Calculated properties

HI* on Ni/Si-terminated NiSi(111) precovered with 6.0 I*/nm², lateral cell area: 1.16 nm² by RPBE//rev-vdW-DF2 (remark: the same calculation in rev-vdW-DF2 missed its lab check on clean surfaces; an adsorbed state may be short-lived) => ΔE_ads (negative for stable adsorption) 0.07 eV, change in adsorbate binding energy from the clean surface (positive = weakened, negative = strengthened) 0.01 eV
AlH3(N(CH3)3) adsorbed on Al/Ni-terminated NiAl(110) precovered with 0.6 iPr-amd per nm², 1.64 nm² cell, iPr-amd: N,N'-diisopropylacetamidinate by optB88-vdW//rev-vdW-DF2 (remark: the same calculation in rev-vdW-DF2 missed its lab check on clean surfaces) => ΔE_ads (negative for stable adsorption) -1.83 eV
HCOOH adsorbed on Ru(0001) precovered with 4.9 C2H5 per nm², 1.02 nm² cell by optB88-vdW//rev-vdW-DF2 (remark: the same calculation in rev-vdW-DF2 missed its lab check on clean surfaces; the layer has a lower arrangement that the search missed; the search may have missed a lower arrangement of the layer) => ΔE_ads (negative for stable adsorption) -0.73 eV, change in adsorbate binding energy from the clean surface (positive = weakened, negative = strengthened) 0.13 eV
O3 adsorbed on Ir(211) precovered with 1.6 acac per nm², 1.82 nm² cell, acac: acetylacetonate by rev-vdW-DF2 (remark: this method missed its lab check on clean surfaces; includes a transfer of charge that depends on the cell, and is probably overstated; an adsorbed state may be short-lived; only a state on top of the layer, and a chemisorbed one may have been missed; it may split as it lands; the layer has a lower arrangement that the search missed; the search may have missed a lower arrangement of the layer) => ΔE_ads (negative for stable adsorption) -0.79 eV
Mo(N(CH3)2)4 adsorbed on the Mo(321) surface carrying 7.2 preadsorbed C atoms per nm², lateral cell area: 1.67 nm² by RPBE//rev-vdW-DF2 (remark: the same calculation in rev-vdW-DF2 missed its lab check on clean surfaces; the surface itself rearranges; an adsorbed state may be short-lived) => ΔE_ads (negative for stable adsorption) -1.46 eV
CO on clean tetragonal SrTiO3(001) with an outermost TiO2 layer, associative (non-dissociative) adsorption at 0.83 nm⁻² by HSE06-D3//r2SCAN+rVV10 (remark: the gap nearly closes, so it's sensitive to the cell and method; the real surface's reconstruction is left out; a bond of the surface opens) => binding energy to the surface (negative if bound) -0.80 eV
OH/zb-ZnS(110) (clean), associative (non-dissociative) adsorption at 0.82 nm⁻² by HSE06-D3//r2SCAN+rVV10 (remark: the same calculation in r2SCAN+rVV10 missed its lab check; the program warned about an electronic state; the gap nearly closes, so it's sensitive to the cell and method) => binding energy to the surface (negative if bound) -0.76 eV
Si(OEt)4 adsorbed on bare θ-TaN(0001), ending in Ta, associative (non-dissociative) adsorption at 1.12 nm⁻² by r2SCAN+rVV10 (remark: this method missed its lab check; the surface is metastable, as it has a lower form; at best metastable, as a reacted form is lower in r2SCAN+rVV10) => binding energy to the surface (negative if bound) -2.95 eV
pyridine adsorbed on graphite(0001), coverage 0.77 per nm², intact by rev-vdW-DF2//r2SCAN+rVV10 => binding energy to the surface (negative if bound) -0.46 eV
CH4 on the fully Si–F terminated Si(111) surface, associative (non-dissociative) adsorption at 0.87 nm⁻² by rev-vdW-DF2//r2SCAN+rVV10 (remark: not checked against measurements; an idealized termination) => binding energy to the surface (negative if bound) -0.08 eV
SiI4 adsorbed on the Si-terminated HfSi(210) surface (b < c < a) by r2SCAN+rVV10//rev-vdW-DF2 (remark: the same calculation in rev-vdW-DF2 missed its lab check; an adsorbate has partly split; a pose with a barely broken bond is lower; some starts fell apart, so it may be short-lived) => ΔE_ads (negative for stable adsorption) -3.29 eV, formation energy (gas-phase references: HI, SiH4, H2) -6.05 eV
Al(CH3)F2 on the (100) surface of rhodium by RPBE//rev-vdW-DF2 (remark: the same calculation in rev-vdW-DF2 missed its lab check; some starts fell apart, so it may be short-lived) => ΔE_ads (negative for stable adsorption) -0.47 eV, formation energy relative to Al(s), CH4(g), HF(g) and H2(g) -2.35 eV
Mo(N(CH3)2)4 adsorbed on Si-terminated tetragonal MoSi2(112) precovered with 1.2 N(CH3)2 per nm², lateral cell area: 1.65 nm² by optB88-vdW//rev-vdW-DF2 (remark: the same calculation in rev-vdW-DF2 missed its lab check on clean surfaces) => ΔE_ads (negative for stable adsorption) -3.32 eV
Al(CH3)2Cl on Al/Sc-terminated Al3Sc(111) with 10.3 preadsorbed Sc atoms per nm², lateral cell area: 1.16 nm² by rev-vdW-DF2 (remark: this method missed its lab check on clean surfaces; the surface itself rearranges; the program warned about an electronic state; an adsorbed state may be short-lived; it may split as it lands) => ΔE_ads (negative for stable adsorption) -3.01 eV
GaMe3 adsorbed on GaN(0001), with three F for every four top Ga atoms, associative (non-dissociative) adsorption at 0.95 nm⁻² by rev-vdW-DF2//r2SCAN+rVV10 (remark: not checked against measurements; the slab has an unscreened polarization field; at best metastable, as a reacted form is lower in r2SCAN+rVV10; a bond of the surface opens) => binding energy to the surface (negative if bound) -1.65 eV
N2H4 on hydroxylated monoclinic HfO2(001) with 7.6 bridging OH per nm², associative (non-dissociative) adsorption at 0.95 nm⁻² by RPBE-D3//r2SCAN+rVV10 (remark: not checked against measurements) => binding energy to the surface (negative if bound) -1.12 eV